Calculated properties

| compound | symmetry | system | method | result |
|---|---|---|---|---|
| BiS2 | #12 | As dopant on a S site, lattice site 4i, frac. coords [0.42, 0, 0.47] | DFT-HSE06 | transition level (+/3+) above Ev 0.52 eV; transition level (+/3+) below Ec 1.17 eV; transition level (−/+) above Ev 0.57 eV; transition level (−/+) below Ec 1.12 eV |
| melilite CoGe2O7Sr2 | - | (110) surface, terminated by Sr over 2 O, from the bulk band edges | r2SCAN+U | CBM depth below vacuum 1.82 eV |
| CdHgMg2Se4 | #121 | Li dopant on a Mg site, in the growth limit that most favours this defect | r2SCAN+rVV10 with HSE06 band edges | formation energy E_f of the defect with charge +1 for a Fermi level at the top of the valence band 0.88 eV; formation energy E_f of the defect with charge 0 for a Fermi level at the top of the valence band 1.00 eV; formation energy E_f of the defect with charge -1 for a Fermi level at the top of the valence band 1.38 eV |
| Ba2SnS4 | Ama2 | (100) surface, ending in half a plane of Ba over S, from the bulk band edges | DFT-HSE06 | ionization potential (IP) 5.32 eV |